the aqueous cleavage of the B-O bond of B(OH)2-OSi(OH)3 (a cluster model of borosilicate glass) by HF with H3O⁺, 3 further explicit waters, etchant at 1 mol/L, its parts already together, associative path; DLPNO-CCSD(T)/CBS//B3LYP-D4 plus ωB97M-V/SMD solvation (remark: this method missed its lab check; in ωB97M-V/SMD it lies below a neighboring minimum, so is no barrier from that side); ΔG(separated reactants → TS2) at 25 °C (H transfer) 14.8 kJ/mol
OH⁻-induced rupture of the Si–Si bond in the model SiGe cluster SiH(GeH<sub>3</sub>)(SiH<sub>3</sub>)-SiH<sub>3</sub> in water, associative pathway, 3 additional explicit waters, etchant concentration 1 mol/L; ωB97M-V/SMD//B3LYP-D4 (remark: this method missed its lab check); gas-phase electronic contribution to ΔG‡ at 25 °C -80.7 kJ/mol; continuum solvation term of the activation Gibbs energy ΔG‡ at 25 °C 77.2 kJ/mol; zero-point vibrational energy (ZPVE) contribution to the Gibbs energy of activation at 25 °C 11.1 kJ/mol; thermal contribution to the activation enthalpy (excluding zero-point energy) at 25 °C -0.5 kJ/mol; entropic contribution (−TΔS‡) to the Gibbs free energy of activation at 25 °C 53.9 kJ/mol
α-cristobalite SiO<sub>2</sub>(101) with a single-silanol density of 4.9 × 10^14 cm⁻², etch step (*NH)2(*O)SiF + HF(g) + HF(g) → (*NH)(*O)SiF2···*NH2 + HF(g) (HF adding across the Si-N back bond, with a second HF as the proton's relay; NH in place of two of the site's O neighbours), lateral cell area of 1.63 nm²; r2SCAN+rVV10 (remark: this method missed its lab check on barriers; a higher saddle may lie on the way; the saddle covers only a later part of the step); activation barrier relative to the adsorbed state 0.41 eV; E<sub>TS</sub> relative to the separated reactants -0.73 eV
substrate-free 1L 2H-WSe<sub>2</sub> containing an intralayer Fe interstitial; r2SCAN+rVV10 with spin–orbit coupling (remark: the same atoms are lower as another defect; such values missed their lab check); (0/−) thermodynamic transition level above the valence band edge 1.09 eV; (0/−) thermodynamic transition level below the conduction band edge 0.32 eV; ε(0/-1) vs. vacuum -4.00 eV
gas-phase dissociative electron attachment e⁻ + InMe(OEt) → In(OEt)⁻ + CH3; B2GP-PLYP-D3(BJ)//ωB97X-D3(BJ) (remark: not checked against measurements); thermochemical threshold at 0 K 0.41 eV
an O vacancy with added 2 Cl near the interface of amorphous Al2O3 on amorphous InGaZnO4, 0.2 Å into the amorphous InGaZnO4 from interface 1; HSE06 (remark: one site in one model; this method missed its lab check); isotropic O-17 hyperfine coupling constant of the atom with the largest spin density, charge state +1 -90.4 MHz
CHC(CF<sub>3</sub>)O* → CC(CF<sub>3</sub>)O* + H* on Ru(0001); optB88-vdW//rev-vdW-DF2 (remark: not checked against measurements); reaction energy with each species adsorbed separately -0.11 eV
layer of NH<sub>2</sub> adsorbed on the silicon/titanium-terminated (131) face of TiSi<sub>2</sub> in the C54 structure (indexed with a < b < c), simulation cell of 1.11 nm² in the surface plane; rev-vdW-DF2 (remark: not checked against measurements; the surface itself rearranges; at best metastable in rev-vdW-DF2); ΔE<sub>f</sub> per adsorbate at 14.5 nm^-2 vs. NH<sub>3</sub>(g) and H<sub>2</sub>(g), mean -0.24 eV
initially clean Al(100) after adsorption of 0.8 Cl atoms per nm², removal of one surface atom as AlCl(g), lateral cell area of 1.27 nm²; rev-vdW-DF2//r2SCAN+rVV10 (remark: not checked against measurements; an upper bound); ΔE<sub>removal</sub> at the most favorable site found, with any ligands drawn from the surface 1.94 eV
the gas-phase ion-pair formation e⁻ + Mo(C2Me2)(CO)4 → Mo(C2Me2)(CO)3⁻ + CO⁺ + e⁻, C2Me2: 2-butyne; ωB97M-V//ωB97X-D3(BJ) (remark: not checked against measurements); thermochemical threshold at 0 K 14.13 eV
third transition state in the aqueous cleavage of the Sn-O bond of Sn(OH)3-OSn(OH)3 (a cluster model of SnO2) by H2O2 (keeping its O-O bond), 3 further explicit waters, etchant at 1 mol/L, a path on which the metal first binds the new group; at this point: Sn-O breaks; ωB97M-V/SMD//B3LYP-D4; Wiberg bond order between the central Sn and the leaving O 0.05; intrinsic atomic orbital (IAO) charge on the Sn center 1.95 e; leaving-oxygen IAO charge -0.87 e
gallium zinc oxide (amorphous, 1 Ga per 2 Zn), Ga atom (neighbours O at 1.79, 1.83 and 1.85 Å; nearest metal Ga at 2.88 Å; 1.65 Å from the defect) at an O vacancy (charge +1; the missing O was bonded to 3 Ga; nearest metals Ga at 1.6 Å, Ga at 1.9 Å, Ga at 2.4 Å, Zn at 3.5 Å and Zn at 3.7 Å); HSE06 on r2SCAN geometries (remark: not checked against measurements; a learned potential made the glass; this method's Ga and In couplings were 30 to 70% too small in two measured radicals; the isotropic part lacks core polarization; this form is never the stable one in HSE06); ⁶⁹Ga isotropic hyperfine coupling constant 906 MHz; principal ⁶⁹Ga hyperfine coupling constant of smallest magnitude 849 MHz; ⁶⁹Ga hyperfine principal value (intermediate in magnitude) 853 MHz; principal ⁶⁹Ga HFCC (largest in magnitude) 1017 MHz